Calculated properties

Crystal & Space group & Method & Result \\
\hline
CaPb$_{2}$WO$_{6}$ & No. 14 & r2SCAN & V$_{zz}$ at the Ca nucleus 0.53 ×10²¹ V/m²; EFG asymmetry parameter η at the Ca site 0.74; magnitude of C$_{Q}$(Ca) 0.523 MHz; highest Ca NQR frequency 0.106 MHz; V$_{zz}$ at the Pb nucleus -12.2 ×10²¹ V/m²; EFG asymmetry parameter η at the Pb site 0.46 \\
BaScPuO6 & P-31c & r²SCAN+U & V$_{zz}$ at the Ba nucleus -7.42 ×10²¹ V/m²; EFG asymmetry parameter η at the Ba site 0.00; magnitude of C$_{Q}$(Ba) 42.4 MHz; highest Ba NQR frequency 21.2 MHz; V$_{zz}$ at the Sc nucleus 1.49 ×10²¹ V/m²; EFG asymmetry parameter η at the Sc site 0.00 \\
AlSi$_{2}$Te$_{6}$ & No. 15 & r²SCAN+rVV10 & V$_{zz}$ at the Al nucleus 1.86 ×10²¹ V/m²; EFG asymmetry parameter η at the Al site 0.17; magnitude of C$_{Q}$(Al) 6.60 MHz; highest Al NQR frequency 1.97 MHz; V$_{zz}$ at the Si nucleus 0.69 ×10²¹ V/m²; EFG asymmetry parameter η at the Si site 0.61 \\
RbSrNpCl6 & P-31c & r²SCAN+U & V$_{zz}$ at the Rb nucleus 0.41 ×10²¹ V/m²; EFG asymmetry parameter η at the Rb site 0.00; magnitude of C$_{Q}$(Rb) 1.31 MHz; highest Rb NQR frequency 0.655 MHz; V$_{zz}$ at the Sr nucleus 2.46 ×10²¹ V/m²; EFG asymmetry parameter η at the Sr site 0.00 \\
CsAuI$_{2}$Br$_{2}$ & No. 14 & r²SCAN+rVV10 & V$_{zz}$ at the Cs nucleus 3.71 ×10²¹ V/m²; EFG asymmetry parameter η at the Cs site 0.91; magnitude of C$_{Q}$(Cs) 0.308 MHz; highest Cs NQR frequency 0.060 MHz; V$_{zz}$ at the I nucleus 85.3 ×10²¹ V/m²; EFG asymmetry parameter η at the I site 0.13 \\
NbMoSi & No. 62 & r2SCAN & V$_{zz}$ at the Nb nucleus 2.53 ×10²¹ V/m²; EFG asymmetry parameter η at the Nb site 0.70; magnitude of C$_{Q}$(Nb) 19.6 MHz; highest Nb NQR frequency 3.13 MHz; V$_{zz}$ at the Mo nucleus -4.80 ×10²¹ V/m²; EFG asymmetry parameter η at the Mo site 0.63 \\
Zr9S2 & I41/amd & r2SCAN & V$_{zz}$ at the S nucleus 1.82 ×10²¹ V/m²; EFG asymmetry parameter η at the S site 0.66; magnitude of C$_{Q}$(S) 3.05 MHz; highest S NQR frequency 1.63 MHz \\
ZrCo$_{4}$Rh & No. 216 & r2SCAN & V$_{zz}$ at the Zr nucleus 0.00 ×10²¹ V/m²; V$_{zz}$ at the Co nucleus -4.20 ×10²¹ V/m²; EFG asymmetry parameter η at the Co site 0.00; magnitude of C$_{Q}$(Co) 42.6 MHz; highest Co NQR frequency 9.13 MHz; V$_{zz}$ at the Rh nucleus 0.00 ×10²¹ V/m² \\
Y$_{3}$AlSe$_{2}$ & No. 71 & r²SCAN+rVV10 & V$_{zz}$ at the Al nucleus 2.67 ×10²¹ V/m²; EFG asymmetry parameter η at the Al site 0.40; magnitude of C$_{Q}$(Al) 9.45 MHz; highest Al NQR frequency 2.75 MHz; V$_{zz}$ at the Se nucleus -0.56 ×10²¹ V/m²; EFG asymmetry parameter η at the Se site 0.40 \\
PdSnI$_{4}$ & No. 15 & r²SCAN+rVV10 & V$_{zz}$ at the Sn nucleus 4.60 ×10²¹ V/m²; EFG asymmetry parameter η at the Sn site 0.42 \\
Sc2Pd6Ga & R-3m & r2SCAN & V$_{zz}$ at the Sc nucleus 1.73 ×10²¹ V/m²; EFG asymmetry parameter η at the Sc site 0.00; magnitude of C$_{Q}$(Sc) 9.20 MHz; highest Sc NQR frequency 1.97 MHz; V$_{zz}$ at the Pd nucleus -9.35 ×10²¹ V/m²; EFG asymmetry parameter η at the Pd site 0.29 \\
K2TeClF5 & P21/c & r2SCAN & V$_{zz}$ at the Te nucleus -38.6 ×10²¹ V/m²; EFG asymmetry parameter η at the Te site 0.05; V$_{zz}$ at the Cl nucleus 0.63 ×10²¹ V/m²; EFG asymmetry parameter η at the Cl site 0.66; magnitude of C$_{Q}$(Cl) 1.24 MHz; highest Cl NQR frequency 0.665 MHz \\